PbSnI6 in No. 146, uniaxial [11-20] strain of -1.6% / SCAN / theoretical band gap: 0.88 eV
RbH8InN4 in P4/n / PBEsol / theoretical band gap: 2.39 eV
Cs3BiSbBr9 in No. 156, under +2.25% shear between [11-20] and [1-100] / AM05 / theoretical band gap: 2.10 eV
B20 osmium monosilicide / LDA / theoretical band gap: 0.49 eV; vs lab value: band gap 0.34 eV (cubic)
ordered Hf0.25Zr0.75O2 in No. 38 / rSCAN / theoretical band gap: 4.68 eV
CoCu in No. 187, (10-10) in-plane biaxial strain of +2.25% / r2SCAN / theoretical band gap: 0.00 eV
BeCd2ZnSe4 in Pm / revPBE / theoretical band gap: 1.08 eV
Ba2S3 in I41md / HSE06@PBE / theoretical band gap: 2.63 eV